DFT results

- clean (010)-oriented NiSi surface (Pnma convention, b shorter than a and c), O atom (bonded to Ru, and to Si of the surface; one of 3 alike) of intact adsorbed RuO4, θ = 0.89 nm⁻²: r²SCAN ΔSCF on r²SCAN+rVV10 geometries (remark: its lab check passed, but had no case like this; the thin slab distorts; the surface is metastable, as it has a lower form; partly dissociated, with a bond stretched by over 18%; at best metastable, as a reacted form is lower) O 1s binding energy (referenced to the Fermi level, calibrated to one measured line) 529.20 eV
- Ag interstitial in a-TaN, initial guess: largest voids, structure relaxed, mean across sites: r²SCAN (remark: a learned potential made the glass) net atomic charge of Ag from Bader analysis, saddle point of the easiest hop -0.21 e, Bader atomic volume of Ag at the saddle point of the lowest-barrier jump 18.0 Å^3, local magnetic moment of Ag at the transition state of the lowest-barrier jump 0.0 μB, nearest-neighbor distance of Ag at the saddle point of the lowest-barrier hop 2.13 Å
- germanium (111), monolayer hydrogen-terminated (one H per top Ge atom), after 7.2 H per nm² are replaced by iodine, removal of one surface atom as GeI4(g), simulation cell with a 1.25 nm² cross-section parallel to the surface: rev-vdW-DF2//r²SCAN+rVV10 (remark: not checked against measurements; an upper bound) removal energy at the easiest site found, with any ligands taken from the surface 3.56 eV
- third transition state in the aqueous cleavage of the Si-N bond of Si(OH)3-N(SiH3)2 (a cluster model of silicon nitride) by HO2⁻ (keeping its O-O bond), 3 further explicit waters, etchant at 1 mol/L, associative path; at this point: Si-N breaks: B3LYP-D4/C-PCM Si(central)–N(leaving) bond length 2.302 Å, magnitude of the unstable-mode frequency 112 cm-1
- the gas-phase dissociative electron attachment e⁻ + GaEt → Ga + C2H5⁻: PBE0-D3(BJ)//ωB97X-D3(BJ) (remark: not checked against measurements) thermochemical threshold E_th(0 K) 2.71 eV
- t-ZrO2, Ir_{Zr} center: r²SCAN d_min(Ir–O), q = +7 1.82 Å, off-center displacement of Ir (charge state +7) 0.05 Å, d_min(Ir–O), q = +5 1.86 Å, off-center displacement of Ir (charge state +5) 0.16 Å, d_min(Ir–O), q = -1 2.03 Å, off-center displacement of Ir (charge state -1) 0.42 Å
- electron-attachment-induced cleavage of vapor-phase MoCl5(OH) into neutral MoCl4(OH) and the atomic chlorine anion: r²SCAN-D4//ωB97X-D3(BJ) (remark: not checked against measurements) thermochemical threshold E_th(0 K) -1.93 eV
- gas-phase oxidative addition Ir(EtCp) + H2O → IrH(EtCp)(OH): ωB97X-D3(BJ) r_O–H (broken bond, product geometry) 2.44 Å, residual O···H Mayer bond order in the product after cleavage of that bond 0.00, product Ir-O bond length (bond formed by the reaction) 1.92 Å, Mayer bond order (MBO) of the newly formed Ir–O bond in the product 0.99, product Ir-H bond length (bond formed by the reaction) 1.61 Å, Mayer bond order (MBO) of the newly formed Ir–H bond in the product 0.95
- Ta on pristine free-standing 1L h-BN (single atom), as adsorbed: r²SCAN+rVV10 Bader charge on the Ta atom 0.28 e, atomic moment of tantalum by Hirshfeld analysis 4.18 μB, net spin moment 5 μB, closest Ta–N distance 2.29 Å, closest Ta–B distance 2.70 Å
- non-crystalline Al2O3 with 7.2 surface OH groups per square nanometer, reaction O-H* + Hf(NMe2)4 → O-Hf(NMe2)3* + HNMe2 (Hf(NMe2)4 = tetrakis(dimethylamido)hafnium) at a full inhibitor layer of butylphosphonic acid (bound by BuPO3H2 + OH* → PC4H10O3* + H2O; 5.4 per nm²), less one molecule per cell,, A = 1.11 nm², P = 10 Pa: transition-state theory on optB88-vdW//r²SCAN+rVV10 (remark: not checked against measurements; from a constrained structure, not a true saddle; one patch of a glass that a learned potential made; the reference layer relaxed to a lower form; the slab has a lower form; with estimated vibrations) common logarithm of the forward reaction rate coefficient (per second, from the adsorbed state) at 250 °C -49.9
- gas-phase dissociation SiMe2I⁻ → SiMe2 + I⁻: ωB97M-V//ωB97X-D3(BJ) (remark: not checked against measurements) energy change on dissociation at 0 K 1.14 eV
- P on In's site near the interface of Al2O3 on In-terminated InP(001), 0.9 Å into the InP from interface 1, the upper cation-terminated (001) face of InP against Al2O3, at a site bonded to 3 O + 2 P: TASK (remark: one site in one model; shallow levels aren't counted; a charge may be bound only by the small cell) charge state with minimum formation energy at the InP VBM 0.00 e, charge state with the lowest formation energy for E_F at the CBM of InP -2 e
- nitrogen incorporated in place of oxygen in an amorphous oxide of In, Ga and Zn in the atomic ratio 4:2:3, O site with d(O–Ga) = 1.83 Å, d(O–Zn) = 2.03 Å, d(O–In) = 2.18 Å in the defect-free cell: HSE (remark: a learned potential made the glass; not checked against measurements, and a related check on crystals missed; one site in one model) reaction energy ΔE for V_O (charge 0) + ½N2 → filled site (charge -1) with E_F at the conduction band minimum (negative if favourable) 0.16 eV, reaction energy ΔE for V_O (charge +2) + ½N2 → filled site (charge -1) with E_F at the conduction band minimum (negative if favourable) 0.19 eV
- amorphous SiO2 with one OH group to six Si (modelled as Si36O75H6), reaction Si-OH + HCl → Si-Cl + H2O of one molecule with one Si-OH bond, at one 1.62 Å bond picked as typical, with the attacked Si bonded to 4 O, and the leaving O to 1 H and 1 Si at an angle of 122° to the bond: r²SCAN+rVV10 (remark: this method missed its lab check on reaction energies; the glass is a bond-switching model) ΔG of reaction with the byproduct outgassed at 25 °C, 1 bar per gas 0.40 eV, ΔG of reaction with the byproduct outgassed at 400 °C, 1 bar per gas 0.38 eV, ΔG of reaction with the byproduct outgassed at 900 °C, 1 bar per gas 0.37 eV
- Ruddlesden-Popper-type Sr3Ti2O7 in which Sr is partly replaced by La and Na (1 and 1, respectively, per 2 formula units), most stable of the configurations tested, unstressed, P1 space group: GGA-PBEsol (remark: not checked against measurements) lowest zone-centre optical mode frequency (24-atom cell, LO–TO splitting neglected) 59 cm-1, highest zone-centre optical phonon frequency in the 24-atom cell without LO-TO splitting 810 cm-1
- 4-atom Ag cluster on a θ-TaN(0001) slab whose next N plane is replaced entirely by NH, minimum-energy configuration found, non-reacted with the surface: RPBE (remark: the same calculation in r2SCAN+rVV10 missed its lab check; a larger cell may hold a lower, longer shape; an idealized termination) per-atom dissociation energy of the supported cluster into isolated adatoms 0.84 eV, detachment energy of one atom to an isolated adatom 1.26 eV, formation energy per metal atom (reference: bulk metal) 1.00 eV, binding energy per atom relative to free atoms (positive = bound) 1.01 eV, E_2 + E_2 − E_N (adsorbed clusters, N the total number of atoms) 0.77 eV